DFT results

Compound; Symmetry; Case; Theory; Remark; Substitution energy [eV]
L12 Pd3Sn; Pm-3m; Ga substituting for Sn, 1 in 8; PET-OMat-S (machine-learned potential); -; 0.2
D024 TiPt₃; P6₃/mmc; Bi substituting for Pt (site 1 of 2), on 1 of 24 sublattice sites; rMS-RPBEl; doubtful: it includes the strain energy of another functional's geometry; 3.2
ScNbPd6; P4/mmm; Ni substituting for Pd (next to 4 Nb and 8 Pd), 1 in 24; MACE-MPA-0 (machine-learned potential); -; 0.4
Ni1 Sn1 Zr4; P4/mcc; Cd substituting for Sn, on 1 of 4 sublattice sites; mBEEF; doubtful: it includes the strain energy of another functional's geometry; 1.3